- a free-standing (0001) film of 12 cation layers cut from α (corundum, R-3c) Al2O3, indexed on a 4.8 × 4.8 × 13.0 Å cell, bare: r2SCAN+rVV10 (remark: not checked against measurements) ECN of cation layer 1 from each surface, averaged over the two sides 4.3, ECN of cation layer 2 from each surface, averaged over the two sides 5.9, ECN of cation layer 3 from each surface, averaged over the two sides 5.8, ECN of cation layer 4 from each surface, averaged over the two sides 5.8, ECN of cation layer 5 from each surface, averaged over the two sides 5.8, ECN of cation layer 6 from each surface, averaged over the two sides 5.8
- MgO (Fm-3m), F on O's site next to interstitial H, charge 0, atom: Mg with 1 F at 1.89 Å and 5 O at 2.00 to 2.15 Å, 1.9 Å from the defect: PBEsol ΔSCF on r2SCAN geometries (remark: such values missed their lab check, which had only other elements; the frozen core may make Mg's shifts 10 to 20% too large) change in magnesium 2p binding energy from its perfect-crystal value 0.15 eV
- SiCO glass without hydrogen (carbon content 9 at.%, represented by Si42C10O64), reaction Si-C + H2 → Si-H + H-C of one molecule with one Si-C bond, at one 1.89 Å bond picked as typical, with the attacked Si bonded to 3 O and 1 C, and the leaving C to 4 Si at angles of 107°, 114° and 117° to the bond, at the transition state: r2SCAN+rVV10 (remark: the glass is a bond-switching model; other bonds change too) net Bader charge of the silicon atom under attack 3.16 e, Bader charge q(C) of the leaving atom -2.44 e, QTAIM charge of the molecule's attacking H atom -0.48 e, AIM charge on the hydrogen atom being transferred 0.11 e
- iridium ditelluride (P-3m1): DFT-r2SCAN (remark: without dispersion, so weakly bound layers or chains may lie too far apart) length of lattice vector a 3.958 Å, unit-cell edge length c 5.548 Å; vs expt.: a = 3.93 Å (CdI2 type)
- Br-terminated Si(100)-(2×1) (one Br per dimer atom), surface Si atom (bonded to Br and 3 Si; 2.1 Å below the surface's top heavy atom; one of 8 alike): r2SCAN on r2SCAN+rVV10 geometries Si Bader charge (ground state) 0.62 e, net Bader charge of the core-ionized silicon atom, core-hole charge included -0.69 e
- elementary step CH3C(CH)N* → CH2C(CH)N* + H* on Si-terminated MoSi2(10-11) (hexagonal phase): rev-vdW-DF2 dTS(C-H), breaking bond 1.73 Å, imaginary frequency of the transition state (magnitude, rigid slab) 762 cm⁻¹, Q_ads^TS (Bader, net) -2.38 e, ΔE_ZPE‡ for the forward reaction -0.15 eV
- the aqueous cleavage of the In-O bond of In(OH)2(H2O)-OIn(OH)2(H2O) (a cluster model of In2O3) by acid hydrolysis with H3O⁺, 3 further explicit waters, etchant at 1 mol/L, hydrolysis: PBE0-D3(BJ)/SMD//B3LYP-D4 (remark: this method missed its lab check; the metal has fewer neighbors than in many solids, so may react far more easily than its film; the metal may hold too few waters; ωB97M-V's barriers on metals are below measured ones; forms with a further bridge, which can be much lower, were left out) free energy of activation ΔG_act (25 °C, max. rise from reactants or any prior minimum) 44.6 kJ/mol, log10 of the Eyring rate constant per bond (s⁻¹) at 25 °C and 1 M etchant 5.0
- R3m InGaZnO4 with 25% of the Ga atoms replaced by Sn (3.1×10²¹ cm⁻³), periodically doped crystal, Ga and Zn segregated by layer, neutral dopants, cell held at the pristine r2SCAN size and shape, no spin-orbit interaction: HSE06 on r2SCAN geometries (remark: not checked against measurements; the Fermi level is uncertain) EF − EC 1.962 eV
- a-InGaZnO4 (low density, 4.75 g/cc), O atom (bonded to 2 In and 1 Zn; 3.36 Å from the defect) at an O vacancy holding one H (charge +1; as H on metal; the missing O was bonded to 2 In and 1 Ga; nearest metals Ga at 1.7 Å, In at 2.1 Å, Zn at 3.3 Å, In at 3.4 Å and In at 3.6 Å): DFT-r2SCAN (remark: not checked against measurements; a learned potential made the glass; includes a lasting rearrangement of the glass; without the cell's charged background, about 0.2 eV higher per unit of positive charge; with the core hole its sign may differ) O 1s binding energy shift in the initial-state approximation, relative to the O mean in the pristine film -0.23 eV, initial-state O 1s core-level shift (CLS) from the same atom's binding energy in the pristine structure 0.06 eV
- Al(C2H5)2Cp adsorbed on Al-terminated RuAl(100): rev-vdW-DF2 (remark: this method missed its lab check) formation energy (against Al(C2H5)2Cp(g)) -1.81 eV, E_form (ref. Al(s), CH4(g), H2(g)) 6.82 eV
- ZrBi2 (Pnnm), r2SCAN cell and atomic positions, with b > a > c: r2SCAN + Boltzmann transport with a constant relaxation time (remark: this method missed its lab check on Hall coefficients for a constant mean free path; without dispersion, so weakly bound layers or chains may lie too far apart; the mean Hall coefficient's sign depends on the scattering that is assumed; so anisotropic that a polycrystal's value can lie far from the mean) ordinary low-field Hall coefficient RH for B ∥ a at 295 K (negative for electrons) -11.4 ×10⁻¹⁰ m³/C, initial slope dρ_H/dB of the ordinary Hall resistivity for B ∥ b at 295 K (negative if electron-like) -22.6 ×10⁻¹⁰ m³/C, RH (ordinary, B → 0, B ∥ c, T = 295 K, negative if electron-like) -33.9 ×10⁻¹⁰ m³/C, ordinary RH at 295 K (low-field limit, directional average, negative if electron-like) -22.6 ×10⁻¹⁰ m³/C
- anion dissociation (RhOCl⁻ → RhO + Cl⁻, gas phase): ωB97M-V//ωB97X-D3(BJ) (remark: not checked against measurements) D(0 K) 2.67 eV
- EtCp adsorbed on Ru(10-15): rev-vdW-DF2 shortest C–Ru bond length between adsorbate and surface 2.13 Å, max. C-C bond length (adsorbate) 1.53 Å
- amorphous SiO2 with 4.1 OH/nm², reaction [C2H3O2]* + HfCp2Cl2 → Cl* + [C2H3O2]Hf(C5H5)2Cl (HfCp2Cl2 = dichlorobis(cyclopentadienyl)hafnium) at a full inhibitor layer of acetic acid (bound by AcOH + OH* → C2H3O2* + H2O; 3.4 per nm²), supercell area of 1.45 nm²: rev-vdW-DF2//r2SCAN+rVV10 (remark: not checked against measurements; a spectator ligand has slipped on or left its metal; one patch of a glass that a learned potential made; the slab has a lower form) reaction energy from the separated reactants to the adsorbed products 0.24 eV
- Si at the Σ3 (110) twist grain boundary in bcc Mo, one solute atom per 0.84 nm²: DFT-r2SCAN (remark: only its sign was checked against measurements) Rice-Wang change in work of separation per solute atom, solute at its most stable site on either fracture surface (negative if embrittling) -1.01 eV, change in work of separation per unit area (solute at its most stable site on either fracture surface) -0.19 J m-2
- gas-phase reaction SiH3OCH(CH2N(CH3)2)(CH3) → SiHOCH(CH2N(CH3)2)(CH3) + H2: RPBE//PBE0-D3(BJ) (remark: not checked against measurements) ΔHr(T = 298 K) 106.2 kJ/mol